DFT results

crystal, space group, theory, "ε″ (interband, 3 eV)", "ε″ (interband, 5 eV)"
Zn₅Pd₂Y, Immm, r²SCAN, 7.5, 5.8